hybrid DFT (HSE06) gives LaZnInSe<sub>3</sub> in Pnma a calculated band-gap energy of 1.61 eV.

hybrid DFT (HSE06) gives EuRh<sub>2</sub>GeSi in I4mm a calculated band-gap energy of 0.00 eV.

hybrid DFT (HSE06) predicts that Rb3Ho2TmTe6 in C2/m (remark: 4f levels left out) has a calculated band-gap energy of 1.97 eV.

hybrid DFT (HSE06) predicts that NaMn<sub>2</sub>AsO<sub>6</sub> in R3 has a calculated band-gap energy of 2.17 eV.

hybrid DFT (HSE06) predicts that Sr<sub>2</sub>ZnMoN<sub>4</sub> in Pmmn has a calculated band-gap energy of 2.42 eV.

hybrid DFT (HSE06) predicts that KHgAsCl<sub>6</sub> in P312 has a calculated band-gap energy of 3.70 eV.

r2SCAN+U predicts that Ba<sub>2</sub>NpHfO<sub>6</sub> in C2/m has a calculated band-gap energy of 2.64 eV.

hybrid DFT (HSE06) predicts that vanadium(III) oxyfluoride (VOF) in C2 has a calculated band-gap energy of 2.23 eV.